Simulation summary

| formula | case | functional | remark | migration energy ΔE_m [eV] | migration volume (positive if pressure raises the barrier) [Å3] | rate of change of the diffusion barrier with equibiaxial tensile strain in the (001) plane, lowest value over orientations [meV/%] | biaxial strain sensitivity of the activation energy for migration, (001) plane, tension positive, signed maximum over orientations [meV/%] | minimum strain derivative of the migration barrier over orientations, uniaxial stress along [110] (tensile strain positive) [meV/%] | (∂E_m/∂ε)_max over orientations, uniaxial stress along [110], tension positive [meV/%] |
|---|---|---|---|---|---|---|---|---|---|
| zinc blende ZnS | interstitial O (Oᵢ) diffusion, path: the lowest for long-range travel, charge -2 | DFT (r2SCAN) | not checked against measurements | 1.74 | -8.8 | 16 | 44 | -27 | 72 |